First-principles data

Task: estimate the r2SCAN+rVV10 result for one triplet O2 molecule in non-crystalline silicon oxycarbide containing 9 atom % C but no H (simulation cell Si42C10O64) (at one cell's bottleneck, in a ring of 6 Si, 1 C and 5 O atoms, centred 1.7 Å from the nearest atom of the undisturbed glass, closest contact O to O 2.31 Å, at the transition state) (remark: the glass is a bond-switching model; the search can miss sites where the gas takes an electron or reacts).
Answer: highest harmonic frequency of the guest (host atoms fixed) 1570 cm-1, harmonic vibrational frequency of the guest's 2nd highest mode with the glass atoms frozen 340 cm-1, guest harm. vib. freq. (3rd highest, glass fixed) 320 cm-1, harmonic wavenumber ν̃ of the 4th highest guest mode in a rigid glass matrix 290 cm-1 and harmonic wavenumber ν̃ of the 5th highest guest mode in a rigid glass matrix 230 cm-1

Task: estimate the r2SCAN+rVV10 result for one CH4 molecule in hydrogenated amorphous SiCN with 21 atomic percent hydrogen (simulated as Si46N32C26H28) (TS, bottleneck of a single cell, ring of 10 Si + 4 C + 6 N, center 1.18 Å from nearest unperturbed host atom, min. contact H–H 1.65 Å) (remark: the glass is a bond-switching model; for the intact gas, which may also react with the glass).
Answer: harmonic wavenumber ν̃ of the 13th highest guest mode in a rigid glass matrix 410 cm-1 and harmonic wavenumber ν̃ of the 14th highest guest mode in a rigid glass matrix 320 cm-1